GGA-PBEsol run on CaZnOS [#186] finished: E_form = -1.93 eV atom⁻¹